First-principles data

Formula	Case	Theory	Remark	Result
clean copper (111) surface	HfCl4 adsorbed on a full inhibitor layer of butanoic acid (bound by nPrCOOH → C4H7O2* + ½ H2; 6.1 per nm²), less one molecule per cell,, 1.48 nm² of surface per supercell	r2SCAN+rVV10	it binds more strongly between the inhibitors	nearest-neighbour distance from the molecule's Hf to inhibitor H 2.93 Å; elevation of the precursor's Hf above the highest non-hydrogen atom of the undisturbed layer 2.7 Å; Bader net charge of the adsorbate 0.00 e
amorphous HfO2 with 6.7 OH per nm²	reaction O-H* + HfCp(OMe)3 → O-Hf(C5H5)(OMe)2* + MeOH (HfCp(OMe)3 = (cyclopentadienyl)trimethoxohafnium) at a full inhibitor layer of butanethiol (bound by BuSH + OH* → C4H9S* + H2O; 3.3 per nm²), 1.19 nm² cell, gas at 10 Pa	transition-state theory on rev-vdW-DF2//r2SCAN+rVV10	not checked against measurements; a surface atom is drawn up, over an unknown barrier; an unconfirmed saddle; one patch of a glass that a learned potential made; with estimated vibrations	log k (base 10, k in s⁻¹) for the surface reaction from the adsorbed state at 250 °C -2.0
methylated a-SiO₂ representing SiOCH, with surface densities of 2.8 nm⁻² for Si-CH₃ and 1.4 nm⁻² for OH	reaction CoCp(CO)2 → Co(C5H5)(CO)* + CO (CoCp(CO)2 = dicarbonyl(cyclopentadienyl)cobalt) at a full inhibitor layer of acetic acid (bound by AcOH + OH* → C2H3O2* + H2O; 0.7 per nm²), 1.45 nm² supercell, gas pressure 10 Pa	transition-state theory on HSE06-D3(BJ)//r2SCAN+rVV10	not checked against measurements; its electronic state is in doubt; one patch of a glass that a learned potential made; the slab may have a lower form; with estimated vibrations	Arrhenius activation energy of the reaction from the adsorbed state at 250 °C 1.80 eV; log k (base 10, k in s⁻¹) for the surface reaction from the adsorbed state at 250 °C -4.8; log10 of the reverse rate constant in s⁻¹ at 250 °C 12.2; base-10 logarithm of the reactive sticking coefficient, 250 °C -15.8
bare TiN(100)	reaction [C8H17S]* + Ru(tmm)(CO)3 → [C8H17S]Ru(tmm)(CO)2* + CO (Ru(tmm)(CO)3 = tricarbonyl(trimethylenemethane)ruthenium) at a full inhibitor layer of 1-octanethiol (bound by OctSH → C8H17S* + ½ H2; 5.6 per nm²), less one molecule per cell,, 1.78 nm² cell, gas at 10 Pa	transition-state theory on r2SCAN+rVV10	not checked against measurements; from a constrained structure, not a true saddle; its electronic state is in doubt; the final products' energy is unknown; the reference layer relaxed to a lower form; with estimated vibrations	log10(net TOF / s⁻¹) at 150 °C, without competing reactions -36.2; log10(net TOF / s⁻¹) at 250 °C, without competing reactions -29.7; log10(net TOF / s⁻¹) at 350 °C, without competing reactions -25.3
bare W(110)	reaction WF6 → WF5* + F* at a full inhibitor layer of acetic acid (bound by AcOH → C2H3O2* + ½ H2; 7.4 per nm²), 1.48 nm² cell	rev-vdW-DF2//r2SCAN+rVV10	not checked against measurements; from a constrained structure, not a true saddle; the inhibitors move aside, over an unknown barrier; the top may be a constrained point on the way into the layer	ΔETS (vs. separated reactants) 2.33 eV; ΔETS, inhibited minus uninhibited surface, each at its best site 3.91 eV
clean ruthenium (0001) surface	bis(cyclopentadienyl)dimethylhafnium adsorbed on a full inhibitor layer of aniline (bound by aniline → C6H6N* + ½ H2; 1.9 per nm²), 1.57 nm² supercell, gas pressure 10 Pa	transition-state theory on rev-vdW-DF2//r2SCAN+rVV10	not checked against measurements; with estimated vibrations	log10(θ) at adsorption-desorption equilibrium for the intact molecule, 250 °C, reactions ignored -7.8